compound, symmetry, case, functional, remark, result
interstitial O in amorphous In-Ga-Zn-O with an In:Ga:Zn atomic ratio of 4:1:1, -, "E_F at the CBM, referenced to ½O2", HSE06 (relaxed in HSE06), "a learned potential made the glass; not checked against measurements, and a related check on crystals missed", site-to-site standard deviation of the formation energy in charge state 0 0.28 eV; site-to-site standard deviation of the formation energy in charge state -1 0.26 eV; site-to-site standard deviation of the formation energy in charge state -2 0.39 eV
amorphous Al2O3 with 7.2 F per nm², -, "surface Al atom (bonded to F and 3 O, and to C of the adsorbate; 1.5 Å below the adsorbate-free surface's top heavy atom) beside intact adsorbed GaMe3, coverage 0.90 per nm²", HSE06 ΔSCF on r2SCAN+rVV10 geometries, "its lab check passed, but had no case like this; one small patch, and a learned potential made the glass; the surface is metastable, as it has a lower form; its calibration, in a metal, may not carry over; at best metastable, as a reacted form is lower; a bond of the surface opens", Al 2p3/2 XPS binding energy referred to the vacuum level of the surface before adsorption and calibrated to a single measured peak 81.93 eV
LuNiSi2, Cmcm, "at the r2SCAN equilibrium geometry, lattice constants ordered a < c < b", r2SCAN + spin-orbit coupling, -, areal ballistic conductance for transport normal to the (111) plane 0.555 ×10¹⁵ S/m²
gas-phase dissociative electron attachment e⁻ + CoCp(CO)2 → Co(CO)2 + Cp⁻, -, -, ωB97M-V//ωB97X-D3(BJ), "not checked against measurements; unsure, as CCSD(T) disagrees", thermodynamic threshold energy at 0 K 1.55 eV
ordered Hf0.5Zr0.5O2, Pc, "N dopant on an O site, ordered phase of the alloy, minimum-energy defect configuration at each q", DD-r2SCAN, the supercell may bias an open shell's anisotropy; not checked against measurements, "biaxial strain coefficient of the formation energy ((001) plane, tensile strain positive) in charge state +2, Fermi energy at the valence-band maximum -87 meV/%; formation energy change per unit tensile strain under [100] uniaxial stress, q = +2, E_F at the valence band maximum -21 meV/%"
the aqueous cleavage of the B-N bond of B(OH)2-NHBH2 (a cluster model of boron nitride) by water (helped by H3PO4), -, "3 further explicit waters, etchant at 1 mol/L, associative path", r2SCAN-D4/SMD//B3LYP-D4, this method missed its lab check, "G_rel of the reactant complex (RC) at 25 °C, with the infinitely separated reactants set to zero 18.0 kJ mol⁻¹; first transition-state free energy referenced to the reactants at infinite separation (boron–oxygen bond formation, 25 °C) 58.5 kJ mol⁻¹; G_rel of the 1st intermediate (adduct, T = 25 °C, referenced to separated reactants) 54.6 kJ mol⁻¹; ΔG(separated reactants → TS2) at 25 °C with 2 H transfers in TS2 65.9 kJ mol⁻¹; relative free energy at 25 °C of the adduct formed as the second intermediate, with the sum of the isolated reactants set to zero 52.3 kJ mol⁻¹; free energy of the product complex with respect to the isolated reactants at 25 °C -16.6 kJ mol⁻¹"
cyclo[C(CH(CH3)2)CH2CH2C(CH3)CHCH](ads) → cyclo[C(CH(CH3)2)CHCH2C(CH3)CHCH](ads) + H(ads) on Ru(10-15), -, -, harmonic transition-state theory on rev-vdW-DF2, this method missed its lab check on barriers, log₁₀ of the forward rate constant k_f (s⁻¹) at 200 °C 12.1; log₁₀ of the forward rate constant k_f (s⁻¹) at 300 °C 12.2; log₁₀ of the forward rate constant k_f (s⁻¹) at 400 °C 12.4; log10 of the reverse reaction rate per site in s⁻¹ at unit coverages and 300 °C 6.7; common logarithm of the reaction probability per molecule striking the surface from the gas at 300 °C 0.0
transformation of surface-bound Ta(NH)Cl into surface-bound Ta(HCl)N on the nitrogen-terminated (10-11) face of epsilon-TaN, -, -, r2SCAN+rVV10//rev-vdW-DF2, "the same calculation in rev-vdW-DF2 missed its lab check; only an estimate, as no saddle converged", energy barrier for the surface reaction from the adsorbed initial state 2.83 eV
gas-phase reaction Zr(NEtMe)4 + NH3 → Zr(NH2)(NEtMe)3 + HNEtMe, -, -, ωB97M(2)//PBE0-D3(BJ), not checked against measurements; the barrier from the reactants' complex may be much higher, "one-step enthalpic barrier at 298 K, measured from the isolated reactants 15.1 kJ mol⁻¹"
m-phase Hf0.5Zr0.5O2 (P21/c) with a silicon content of 6.25% of all cations, -, "+1% biaxial strain relative to the polar phase's (001) plane, lowest-energy orientation for this phase, one Hf15Zr15Si2O64 SQS cell", r2SCAN+rVV10, -, effective coordination number of O 3.1; average bond length of O 2.074 Å
tetragonal (P42/nmc) Hf0.5Zr0.5O2 with Ge on 6.25% of the cation sites, -, "clamped to the polar phase's (001) plane at -3% biaxial strain, in its own lowest orientation, one quasi-random Hf15Zr15Ge2O64 cell", LDA, "the same calculation in r2SCAN+rVV10 missed its lab check; the tetragonal cell is distorted, and is tetragonal only on average", energy above the polar Pca2_1 film -37.5 meV per formula unit
atomic O adsorbed on Mo(110) precovered with 2.7 N(CH3)2 per nm², -, 1.12 nm² cell, rev-vdW-DF2, this method missed its lab check on clean surfaces, ΔE_form (ref. H2O(g) and H2(g)) -1.87 eV; adsorption energy penalty vs. the clean surface (positive = weaker binding) -0.04 eV
added sodium atom in amorphous SiO2 of normal density made by bond switching, -, "q = +1, midgap Fermi level, mean over the most stable site in each supercell", HSE06 on r2SCAN geometries, not checked against measurements; the glass is a bond-switching model, insertion energy relative to an isolated Na atom -3.00 eV
am-In2O3, -, "O atom (bonded to 4 In; 3.36 Å from the defect) at interstitial H (charge -1; as a hydroxyl; nearest metals In at 2.2 Å, In at 2.4 Å, In at 2.5 Å, In at 3.0 Å and In at 3.4 Å)", r2SCAN, "not checked against measurements; a learned potential made the glass; it may ionize in a larger cell; metals trap two of the electrons, and in HSE06 such forms are almost never as stable as charge +1; without the cell's charged background, about 0.2 eV higher per unit of positive charge; with the core hole its sign may differ", "ΔE_B(O 1s, initial state) with respect to the pristine-film O average -0.11 eV; initial-state contribution to the O 1s binding energy shift, referenced to the same atom with no defect present 0.10 eV"
"bare platinum(111) versus amorphous SiO2, OH coverage 4.1 nm⁻²", -, "initial uptake of bis(cyclopentadienyl)dihydridomolybdenum with no inhibitor, precursor partial pressure 10 Pa", transition-state theory on optB88-vdW//r2SCAN+rVV10 (no better than guessing on published processes), "r2SCAN+rVV10 missed its lab check on sticking probabilities; first steps on ideal surfaces, not a film's selectivity; one patch of a glass that a learned potential made; the slab has a lower form; this approach missed its lab check on selectivity; uptake on Pt(111) may be too high; uptake on SiO2 may be too high", log10(R_Pt(111)/R_SiO2) for uptake at 350 °C 3.4
Bi atom inserted into amorphous WN, -, "starting positions at the largest voids, after relaxation, mean over sites", PBEsol on r2SCAN geometries, not checked against measurements; a learned potential made the glass; the glass settled further at some sites, formation energy with μ_Bi = E(bulk Bi) 1.54 eV
CH2CCHCCH adsorbed on Al-terminated theta-CuAl2(001), -, -, detailed balance with unit sticking on RPBE//rev-vdW-DF2, the same calculation in rev-vdW-DF2 missed its lab check on binding energies, "desorption rate constant at 200 °C, log10(k/s⁻¹) -5.2; desorption rate constant at 300 °C, log10(k/s⁻¹) -0.8; desorption rate constant at 400 °C, log10(k/s⁻¹) 2.3"
formation of the InF⁺/Br⁻ ion pair in electron collisions with free InFBr molecules, -, -, PBE0-D3(BJ)//ωB97X-D3(BJ), not checked against measurements, thermodynamic threshold energy at 0 K 8.02 eV
Y2Ni2Ga, Immm, r2SCAN-optimized geometry with lattice parameters a < b < c, HSE06, -, areal ballistic conductance for transport normal to the (001) plane 0.472 ×10¹⁵ S/m²; areal ballistic conductance for transport normal to the (100) plane 0.566 ×10¹⁵ S/m²; areal ballistic conductance for transport normal to the (010) plane 0.291 ×10¹⁵ S/m²; areal ballistic conductance for transport normal to the (110) plane 0.509 ×10¹⁵ S/m²; areal ballistic conductance for transport normal to the (101) plane 0.588 ×10¹⁵ S/m²; areal ballistic conductance for transport normal to the (011) plane 0.357 ×10¹⁵ S/m²
amorphous oxide with a metal composition of In:Ga:Zn = 1:4:1, -, "Ga atom (bonded to 4 O at 1.83 to 1.92 Å), quenched, defect-free, sample ID 2", r2SCAN, "such values missed their lab check; a learned potential made the glass; the sign means little, as η is near 1", quadrupole interaction constant C_Q of the ⁷¹Ga nucleus -20.4 MHz; asymmetry η_Q of the quadrupole coupling tensor 0.94
gas-phase dissociative ionization e⁻ + Sn(OEt) → Sn⁺ + OEt + 2 e⁻, -, -, CCSD(T)//ωB97X-D3(BJ), not checked against measurements; a structure keeps a stray imaginary mode, thermodynamic threshold energy at 0 K 10.32 eV
bond cleavage in gaseous MoCl3I⁻ yielding MoCl3⁻ and a neutral I atom, -, -, ωB97M-V//ωB97X-D3(BJ), not checked against measurements, dissociation energy at 0 K 2.42 eV
YPdGa2, Cmcm, "at the r2SCAN equilibrium geometry, lattice constants ordered a < c < b", LAK, -, areal ballistic conductance for transport normal to the (111) plane 0.495 ×10¹⁵ S/m²
amorphous In-Ga oxide (In:Ga = 3:1), -, "O atom (bonded to 4 In at 2.15 to 2.29 Å), defect-free, quenched sample 3", r2SCAN, such values missed their lab check; a learned potential made the glass, ¹⁷O quadrupolar coupling constant C_Q 4.74 MHz; asymmetry η_Q of the quadrupole coupling tensor 0.38